Calculated properties

surface reaction Ti(CH$_{3}$)Cl$_{3}$* → TiCl$_{3}$* + CH$_{3}$* over Si-terminated C54-phase TiSi$_{2}$(111) pre-covered by 3.7 adsorbed N(CH$_{3}$)$_{2}$ per square nanometre, in-plane cell area 1.36 nm² by harmonic transition-state theory on rev-vdW-DF2 (remark: this method missed its lab check on clean surfaces' barriers; the barrier may be far too high, as the path may not begin at the reactant's lowest pose; any barrier to entering the layer is left out; may be too fast, as any rise to the separated fragments isn't counted) => log10 of the reactive sticking probability at 300 °C, assuming no blocking by the layer -6.7
reaction MoH2(EtCp)2* → MoH2(cyclo[C(CH2CH2)CHCHCHCH])(EtCp)* + H* on Mo(110) precovered with 9.1 NH per nm², in-plane cell area 1.75 nm² by harmonic transition-state theory on r2SCAN+rVV10//rev-vdW-DF2 (remark: the same calculation in rev-vdW-DF2 missed its lab check on clean surfaces' barriers; the layer has a lower arrangement that the search missed; the program warned about an electronic state; the layer rearranges into a higher form than its reference, and a lower one may exist; may be too fast, as any rise to the separated fragments isn't counted) => log10 of the reactive sticking probability at 300 °C, assuming no blocking by the layer 0.0
reaction Ru(Me-amd)2(CO)2* → Ru(CH3NC(CH3)NCH2)(Me-amd)(CO)2* + H* on Ru(0001) precovered with 12.6 Si per nm², 1.59 nm² cell, Me-amd: N,N'-dimethylacetamidinate by harmonic transition-state theory on optB88-vdW//rev-vdW-DF2 (remark: the same calculation in rev-vdW-DF2 missed its lab check on clean surfaces' barriers; the layer has a lower arrangement that the search missed; the surface itself rearranges; the search may have missed a lower arrangement of the layer) => log₁₀ of the surface reaction probability per collision from the gas phase at 300 °C -2.3
dissociation of adsorbed H$_{2}$O$_{2}$ into 2 adsorbed OH on Ir(111) at a Cp precoverage of 1.9 nm⁻², in-plane cell area 1.61 nm² by harmonic transition-state theory on r2SCAN+rVV10//rev-vdW-DF2 (remark: the same calculation in rev-vdW-DF2 missed its lab check on clean surfaces' barriers; the layer has a lower arrangement that the search missed; any barrier to entering the layer is left out) => log10 of the reactive sticking probability at 300 °C, assuming no blocking by the layer 0.0